DFT results

RPBE run on TiNi2Al in Fm-3m finished: DOS within ~0.2 eV of EF = 0.898 states/eV per atom, average Fermi velocity = 2.800 10⁵ m/s, arithmetic mean of the Voigt and Reuss shear moduli = 62.50 GPa, VRH-averaged elastic modulus E = 164.8 GPa, elastic modulus C11 = 201.8 GPa, elastic modulus C12 = 126.5 GPa; vs experimental value: TiNi2Al (phase not stated): Young's modulus 262.3 GPa (reaction phase in brazed joint, nanoindentation)